Relaxed structures from a DFT study of NbN (Fm-3m); in tension along [210]

They can include metastable forms, forms that only their symmetry keeps from distorting, and reference structures, such as a clean host or a free molecule. Many lattices were held, and may come from another functional.

The crystal (NbN), relaxed in r2SCAN with its tensile strain held at 1% and its other strains free:
{"group": "C2/m", "cell": {"a": 4.413, "b": 4.408, "c": 3.098, "beta": 134.4}, "sites": [["N", "2b", 0, 0.5, 0], ["Nb", "2a", 0, 0, 0]]}

The crystal (NbN), relaxed in r2SCAN with its tensile strain held at 2.5% and its other strains free:
{"group": "C2/m", "cell": {"a": 4.417, "b": 4.4, "c": 3.072, "beta": 133.55}, "sites": [["N", "2b", 0, 0.5, 0], ["Nb", "2a", 0, 0, 0]]}

The crystal (NbN), relaxed in r2SCAN with its tensile strain held at 5% and its other strains free:
{"group": "C2/m", "cell": {"a": 4.43, "b": 4.383, "c": 3.026, "beta": 132.15}, "sites": [["N", "2b", 0, 0.5, 0], ["Nb", "2a", 0, 0, 0]]}

The crystal (NbN), relaxed in r2SCAN with its tensile strain held at 7.5% and its other strains free:
{"group": "C2/m", "cell": {"a": 4.458, "b": 4.362, "c": 2.952, "beta": 130.68}, "sites": [["N", "2b", 0, 0.5, 0], ["Nb", "2a", 0, 0, 0]]}

The crystal (NbN), relaxed in r2SCAN with its tensile strain held at 3.75% and its other strains free:
{"group": "C2/m", "cell": {"a": 4.423, "b": 4.392, "c": 3.049, "beta": 132.84}, "sites": [["N", "2b", 0, 0.5, 0], ["Nb", "2a", 0, 0, 0]]}

The crystal (NbN), relaxed in r2SCAN with its tensile strain held at 4.37% and its other strains free:
{"group": "C2/m", "cell": {"a": 4.426, "b": 4.387, "c": 3.039, "beta": 132.5}, "sites": [["N", "2b", 0, 0.5, 0], ["Nb", "2a", 0, 0, 0]]}

The crystal (NbN), relaxed in r2SCAN with its tensile strain held at 6.88% and its other strains free:
{"group": "C2/m", "cell": {"a": 4.447, "b": 4.367, "c": 2.984, "beta": 131.09}, "sites": [["N", "2b", 0, 0.5, 0], ["Nb", "2a", 0, 0, 0]]}

The crystal (NbN), relaxed in r2SCAN with its tensile strain held at 6.25% and its other strains free:
{"group": "C2/m", "cell": {"a": 4.44, "b": 4.373, "c": 3.002, "beta": 131.45}, "sites": [["N", "2b", 0, 0.5, 0], ["Nb", "2a", 0, 0, 0]]}

The crystal (NbN), relaxed in PBEsol with its tensile strain held at 1% and its other strains free:
{"group": "C2/m", "cell": {"a": 4.382, "b": 4.377, "c": 3.076, "beta": 134.4}, "sites": [["N", "2b", 0, 0.5, 0], ["Nb", "2a", 0, 0, 0]]}

The crystal (NbN), relaxed in PBEsol with its tensile strain held at 2.5% and its other strains free:
{"group": "C2/m", "cell": {"a": 4.387, "b": 4.37, "c": 3.051, "beta": 133.55}, "sites": [["N", "2b", 0, 0.5, 0], ["Nb", "2a", 0, 0, 0]]}

The crystal (NbN), relaxed in PBEsol with its tensile strain held at 5% and its other strains free:
{"group": "C2/m", "cell": {"a": 4.399, "b": 4.355, "c": 3.007, "beta": 132.15}, "sites": [["N", "2b", 0, 0.5, 0], ["Nb", "2a", 0, 0, 0]]}

The crystal (NbN), relaxed in PBEsol with its tensile strain held at 7.5% and its other strains free:
{"group": "C2/m", "cell": {"a": 4.42, "b": 4.338, "c": 2.95, "beta": 130.73}, "sites": [["N", "2b", 0, 0.5, 0], ["Nb", "2a", 0, 0, 0]]}

The crystal (NbN), relaxed in PBEsol with its tensile strain held at 6.25% and its other strains free:
{"group": "C2/m", "cell": {"a": 4.407, "b": 4.346, "c": 2.987, "beta": 131.48}, "sites": [["N", "2b", 0, 0.5, 0], ["Nb", "2a", 0, 0, 0]]}

The crystal (NbN), relaxed in PBEsol with its tensile strain held at 6.65% and its other strains free:
{"group": "C2/m", "cell": {"a": 4.411, "b": 4.343, "c": 2.976, "beta": 131.24}, "sites": [["N", "2b", 0, 0.5, 0], ["Nb", "2a", 0, 0, 0]]}

The crystal (NbN), relaxed in RPBE with its tensile strain held at 1% and its other strains free:
{"group": "C2/m", "cell": {"a": 4.444, "b": 4.438, "c": 3.12, "beta": 134.41}, "sites": [["N", "2b", 0, 0.5, 0], ["Nb", "2a", 0, 0, 0]]}

The crystal (NbN), relaxed in RPBE with its tensile strain held at 2.5% and its other strains free:
{"group": "C2/m", "cell": {"a": 4.448, "b": 4.43, "c": 3.095, "beta": 133.56}, "sites": [["N", "2b", 0, 0.5, 0], ["Nb", "2a", 0, 0, 0]]}

The crystal (NbN), relaxed in RPBE with its tensile strain held at 5% and its other strains free:
{"group": "C2/m", "cell": {"a": 4.46, "b": 4.413, "c": 3.053, "beta": 132.17}, "sites": [["N", "2b", 0, 0.5, 0], ["Nb", "2a", 0, 0, 0]]}

The crystal (NbN), relaxed in RPBE with its tensile strain held at 7.5% and its other strains free:
{"group": "C2/m", "cell": {"a": 4.483, "b": 4.392, "c": 2.996, "beta": 130.77}, "sites": [["N", "2b", 0, 0.5, 0], ["Nb", "2a", 0, 0, 0]]}

The crystal (NbN), relaxed in RPBE with its tensile strain held at 6.25% and its other strains free:
{"group": "C2/m", "cell": {"a": 4.469, "b": 4.403, "c": 3.031, "beta": 131.49}, "sites": [["N", "2b", 0, 0.5, 0], ["Nb", "2a", 0, 0, 0]]}

The crystal (NbN), relaxed in RPBE with its tensile strain held at 7.27% and its other strains free:
{"group": "C2/m", "cell": {"a": 4.479, "b": 4.394, "c": 3.005, "beta": 130.91}, "sites": [["N", "2b", 0, 0.5, 0], ["Nb", "2a", 0, 0, 0]]}

The crystal (NbN), relaxed in RPBE with its tensile strain held at 7.05% and its other strains free:
{"group": "C2/m", "cell": {"a": 4.477, "b": 4.396, "c": 3.012, "beta": 131.04}, "sites": [["N", "2b", 0, 0.5, 0], ["Nb", "2a", 0, 0, 0]]}

The crystal (NbN), relaxed in RPBE with its tensile strain held at 6.6% and its other strains free:
{"group": "C2/m", "cell": {"a": 4.472, "b": 4.4, "c": 3.024, "beta": 131.3}, "sites": [["N", "2b", 0, 0.5, 0], ["Nb", "2a", 0, 0, 0]]}
